compound & system & functional & remark & result \\
\hline
c-Si & substitutional Co, net spin moment: 2 μB for charge -1, 3 μB for charge -2 & HSE06 & such values missed their lab check & Franck–Condon shift d$_{FC}$ in charge state -1, from the geometry of charge state -2 0.12 eV; electron–phonon coupling strength (Huang–Rhys factor) in charge state -1, from the geometry of charge state -2 6.0; effective phonon energy at charge -1, -1/-2 configuration coordinate 19 meV; Franck–Condon shift d$_{FC}$ in charge state -2, from the geometry of charge state -1 0.12 eV; electron–phonon coupling strength (Huang–Rhys factor) in charge state -2, from the geometry of charge state -1 6.2; effective phonon energy at charge -2, -1/-2 configuration coordinate 19 meV \\
bare alpha-Al$_2$O$_3$ (0001) & Cl atom (bonded to Al, and to Al of the surface) of intact adsorbed AlMe2Cl, surface concentration Γ = 0.73 nm⁻² & PBEsol ΔSCF on r²SCAN+rVV10 geometries & its lab check passed, but had no case like this & Cl 2p3/2 binding energy (referenced to the vacuum level of the adsorbate-free surface, calibrated to one measured line) 204.91 eV \\
alpha-cristobalite SiO$_2$ (101) surface, single silanol coverage 4.9 /nm² & reaction O-Hf(NEtMe)3* + iPrOH → O-Hf(NEtMe)2(OiPr)* + HNEtMe (co-reactant's ligand exchange; following O-H* + Hf(NEtMe)4 → O-Hf(NEtMe)3* + HNEtMe; the grafted Hf is bonded to one O and one OH of the surface), lateral cell area of 1.63 nm² & ωB97M-V//r²SCAN+rVV10 & not checked against measurements & E$_{ads}$ before reaction (negative = bound) -0.97 eV; reaction energy ΔE, separated reactants → separated products -0.41 eV; ΔE$_{rxn}$ from the separated reactants to the separated products, at the most favourable site found -0.85 eV; product-complex energy relative to the separated reactants (products adsorbed, not yet desorbed) -1.12 eV; ΔE$_{des}$ of the gaseous product 0.70 eV \\
amorphous InGaZnO4 (cooled at 3 K/ps) & O atom (bonded to 2 In and 1 Zn; 2.15 Å from the defect) at interstitial H (charge +1; as a hydroxyl; nearest metals Zn at 2.4 Å, Zn at 2.5 Å, In at 2.6 Å, In at 2.8 Å and Ga at 3.3 Å) & r2SCAN & such values missed their lab check; a learned potential made the glass & ¹⁷O quadrupolar coupling constant C_Q 6.00 MHz; electric field gradient asymmetry parameter 0.35 \\